Simulation summary

Formula & Symmetry & System & Method & Result \\
\hline
hexagonal Sc$_6$YLa & #187 & neutral lanthanum-on-scandium antisite defect (La$_{Sc}$) (site 2 of 2), 24 atoms per supercell & HSE06 & DOS within ~0.4 eV of E$_F$ 1.232 states/eV per atom \\
La2Ru3Fe & R-3m & neutral Ru vacancy, 24-atom cell & PBEsol & DOS within ~0.4 eV of E$_F$ 1.135 states/eV per atom; spin polarization near the Fermi level -20.35 %; net spin magnetisation per cell 9.802 Bohr magnetons; maximum atom-resolved spin moment 2.392 Bohr magnetons \\